## Ag2Sn, film with its surfaces parallel to the (100) planes, approx. thickness 7 Å, Bi instead of the outermost Sn
DFT (PBEsol) results
mean distance to the nearest neighbour: 2.823 Å
height between the outermost atoms: 5.934 Å
distance from a replaced site to the nearest atom of the rest of the film: 2.905 Å

## LaNiGe2(001) [#63], thickness t = 8.4 Å
DFT (r2SCAN) results
mean distance to the nearest neighbour: 2.564 Å
distance between the film's outermost nuclei: 6.524 Å
shortest distance between two atoms: 2.318 Å

## RuRh(10-11) [#164], thickness t = 9.0 Å
DFT (r2SCAN) results
mean distance to the nearest neighbour: 2.557 Å
distance between the film's outermost nuclei: 8.613 Å
shortest distance between two atoms: 2.484 Å

## WPt5(100) [#65], thickness t = 5.8 Å
DFT (r2SCAN) results
mean distance to the nearest neighbour: 2.666 Å
distance between the film's outermost nuclei: 4.022 Å
shortest distance between two atoms: 2.631 Å

## Mg2TiAu3(101) [#123], thickness t = 12.0 Å
DFT (r2SCAN) results
mean distance to the nearest neighbour: 2.773 Å
distance between the film's outermost nuclei: 11.25 Å
shortest distance between two atoms: 2.711 Å

## NiAuSnBi [P3m1], (11-20) surface, 8.4 Å film
DFT (r2SCAN) results
mean distance to the nearest neighbour: 2.603 Å
distance between the film's outermost nuclei: 6.603 Å
shortest distance between two atoms: 2.533 Å

## W2IrRh [I4/mmm], (100) surface, 9.7 Å film
DFT (r2SCAN) results
mean distance to the nearest neighbour: 2.669 Å
distance between the film's outermost nuclei: 7.691 Å
shortest distance between two atoms: 2.635 Å

## Ta5W4Zn(101) [#123], thickness t = 6.3 Å
DFT (r2SCAN) results
mean distance to the nearest neighbour: 2.650 Å
distance between the film's outermost nuclei: 5.368 Å
shortest distance between two atoms: 2.553 Å

## YS2 [P21/c], (001) surface, 7.7 Å film
DFT (PBEsol) results
mean distance to the nearest neighbour: 2.442 Å
distance between the film's outermost nuclei: 6.662 Å
shortest distance between two atoms: 2.134 Å

## trigonal Na3InCl6 [P-31c], (0001) surface, 6.2 Å film
hybrid DFT (HSE06) results
mean distance to the nearest neighbour: 2.576 Å
distance between the film's outermost nuclei: 3.966 Å
shortest distance between two atoms: 2.533 Å

## TaNb9(101) [#123], thickness t = 9.6 Å
DFT (r2SCAN) results
mean distance to the nearest neighbour: 2.736 Å
distance between the film's outermost nuclei: 8.645 Å
shortest distance between two atoms: 2.665 Å

## SnPS3 [#148], two-dimensional (2D) nanosheet, 3-layer stack
r2SCAN+rVV10 results
mean distance to the nearest neighbour: 2.202 Å
height between the outermost atoms: 16.20 Å
mean spacing of the layers: 6.435 Å